First-principles data

Within HSE06, Ir_Ga in wurtzite gallium mononitride (charge 0, spin 1, about Cs symmetry, nucleus: Ir with 4 N at 2.02 to 2.13 Å, part of the defect and with the most spin) (remark: transition-metal guests' couplings missed their lab check; much of the isotropic part may be the PAW potential's error; the PAW potential made test molecules' isotropic parts too large; the orbital term is left out, and may be large; the isotropic part lacks core polarization; in a test radical the isotropic part was over 25% off the all-electron value) is found to have an isotropic hyperfine constant a_iso of iridium-193 of -61.7 MHz.

Ba_Al in Ga3AlP4 (gallium aluminum phosphide) (No. 215) (an ordered alloy) was studied in r2SCAN with HSE06 band edges (remark: a further charge may be stable; this method missed its lab check), where its highest thermodynamically stable charge state equals 1 e and its lowest charge state that is stable equals -1 e.

The etch step *Ni + *Br → NiBr(g) (the Ni is an adatom, and takes Br from the terrace) on Ni(111) with 1.2 Br/nm² on the terrace (0.83 nm² cell) was studied in r2SCAN+rVV10 (remark: not checked against measurements), where its reaction energy with the products still adsorbed equals -0.01 eV.

Within r2SCAN+rVV10, one Cd atom on a free-standing 1H-MoSe2 sheet with an O impurity on one Se site of the upper surface (where it lands from below) is found to have a QTAIM charge of Cd of 0.08 e, an atomic moment of cadmium by Hirshfeld analysis of 0.00 μB, a total spin moment of the cell of 0.0 μB and a r_min(Cd–Se) of 3.45 Å.